crystal & symmetry & system & method & volume occupied by a single inserted K atom [Å^3] & total magnetic moment of the cell with one extra K atom relative to the pristine cell [μ_B] \\
\hline
Mg$_{2}$InSbN$_{4}$ & Pmn2$_{1}$, no. 31 & K$_\text{i}$ & r2SCAN & 27.2 & 0.00 \\